Computed values

crystal, functional, r(Al···Br) of the scissile bond in the transition structure [Å], "abs(ν_imag) at the TS, rigid slab [1/cm]", ΔZPE‡ (forward) [eV]
the reaction Al(CH3)Br* → Al(CH3)* + Br* on Al/Sc-terminated Al3Sc(111), rev-vdW-DF2, 3.33, 32, -0.01